Calculated properties

bare (110) surface of rutile SnO2, ligand transfer O* + CCl4 → O-CCl3* + Cl*, which hands Cl to a top Sn atom (originally bonded to 5 O), 1.29 nm² cell by r2SCAN+rVV10 (remark: sensitive to the slab's thickness; the saddle covers only part of the step; the saddle may be that of another motion) => Cl-Sn separation at the saddle point (bond formed in the reaction) 2.40 Å, C-O separation at the saddle point (bond formed in the reaction) 2.93 Å, interatomic C-Cl distance in the activated complex (bond cleaved by the reaction) 3.76 Å, lower bound on the imaginary-mode wavenumber of the transition state 32 cm^-1